We ran PBEsol on CaHSCl in No. 186 (keeping the SrHSCl lattice) (remark: without LO-TO splitting) and found that its highest-frequency Γ mode without LO–TO splitting is 2614 cm⁻¹. When SnSi6C in No. 156 (at 5 GPa) is calculated with GFN1-xTB (tight binding), the lowest zone-center optical phonon frequency (negative if imaginary) is -60.33 cm⁻¹. When Rb2TaNbS6 in No. 44 is calculated with PBEsol (remark: doubtful: the cells may differ in a second way, such as a distortion that only some of them made, so their differences needn't come from the stated change), the cell volume per atom is 26 Å³ per atom. We ran MACE-MPA-0 (machine-learned potential) on Ti6Sc2O in No. 164 and found that its modulus of rigidity (Hill average) is 41.28 GPa, its polycrystalline Young's modulus (Hill) is 109.8 GPa, its C11 is 156.9 GPa, its C12 is 99.51 GPa, its C13 is 67.78 GPa and its C33 is 182.6 GPa. When CuAgZnIn in F-43m is calculated with PET-OMAD-S (machine-learned potential), the lowest zone-center optical phonon frequency (negative if imaginary) is 87.78 cm⁻¹. When TiO2(B) (ε = +1% along [010], all other strain components zero) is calculated with SCAN0, the calculated smallest valence-to-conduction band gap at the same k-point is 5.614 eV. Experiment gives unstrained TiO2 (anatase, I41/amd) a smallest direct gap of 3.5 eV. We ran DD-r2SCANH on Mg3ZnO4 in No. 47 (at 16 GPa) and found that its calculated energy gap is 7.1 eV. We ran r2SCAN+SOC on ZrAl3-type Pd3In (uniaxially strained by +2% along [001]) and found that its cell volume per atom is 16 Å³ per atom. When In4AlAs4Sb in No. 160 is calculated with r2SCAN, the lowest zone-center optical phonon frequency (negative if imaginary) is 32.30 cm⁻¹. We ran HSE06 on RuAl5 in No. 123 and found that its calculated energy gap is 0.0 eV. We ran PET-OMat-S (machine-learned potential) on ε1-Cu3Ge in No. 59 and found that its cell volume per atom is 13 Å³ per atom. When MnFeCo6B4 in No. 38 is calculated with r2SCAN, the ρ_calc is 7.973 g/cm³, the ⟨d_NN⟩ is 2.113 Å, the cell length a is 4.164 Å, the b-axis length is 7.190 Å, the lattice parameter c is 7.062 Å and the average nearest-neighbor distance around Mn (CN = 15) is 2.480 Å. When RbLiNa2SeS in No. 44 is calculated with r2SCAN, the lowest zone-center optical phonon frequency (negative if imaginary) is -123.0 cm⁻¹, the direction-averaged optical dielectric constant is 3.612 and the directionally averaged long-wavelength refractive index is 1.901. When CoNi3Te8 in R-3 is calculated with OFR2, the density of states within about 0.4 eV of the Fermi energy is 0.631 states/eV per atom. We ran PBE0-1/3 on BAl2N3 in No. 9 and found that its calculated energy gap is 5.6 eV. When Pd5ZnSe in No. 123 is calculated with r2SCAN, the phonon-limited basal-plane resistivity at room temperature is 35.38 μΩ-cm, the phonon-limited resistivity along the c axis at room temperature is 21.55 μΩ-cm, the electron-phonon coupling strength λ is 0.196 and the electronic MFP λ_e (T = 300 K) is 11.85 nm.